| formula | functional | result |
|---|---|---|
| protonolysis reaction RuCl₂(CO)₃(g) + CH₃OH(g) → Ru(CH₃O)Cl(CO)₃(g) + HCl(g) | ωB97X-D3(BJ) | length of the first reactant's ruthenium–chlorine bond undergoing reaction 2.31 Å; Mayer bond order (MBO) of the reactive Ru–Cl bond in the first reactant 0.95; Hirshfeld partial charge on the Ru atom of the first reactant 0.39 e; second reactant's reacting H–O bond length 0.96 Å; MBO(H–O) for the reacting bond in the second reactant 0.98 |
| the gas-phase ligand exchange RuOF4 + Al(CH3)2Cl → RuOClF3 + Al(CH3)2F | ωB97X-D3(BJ) | length of the newly formed Ru–Cl bond in the first product 2.20 Å; Mayer bond order of the new Ru-Cl bond in the first product 1.06; Hirshfeld charge of Ru in the first product 0.91 e; Al–F internuclear separation for the new bond in the second-listed product 1.67 Å; Mayer bond index for the Al-F bond formed in the second product 1.06; Hirshfeld partial charge q(Al) in the second product 0.65 e |